Compound & Symmetry & Functional & Calculated smallest direct gap [eV] \\
\hline
Ag$_{2}$BiBr$_{3}$Cl$_{3}$Na & P1 & PBEsol & 2.296 \\
Al$_{3}$AsInP$_{2}$Sb & Amm2 & HISS+SOC & 1.038 \\